Simulation summary

Compound	Symmetry	Theory	Average distance from Hf to its 5 nearest neighbors [Å]
Pb$_{4}$HfZrTi$_{2}$O$_{12}$	Imm2	DFT (PBE)	2.052